First-principles data

With HSE06@PBE, we obtain for GaAl₂As₃ (P3m1) (+1% biaxial strain in the (0001) plane) a calculated smallest direct gap of 1.664 eV.

Calculations on Ta3Ru2 (P4/mmm) (at 4.5 GPa) with DFT (PBEsol) yield a calculated band gap of 0.00 eV.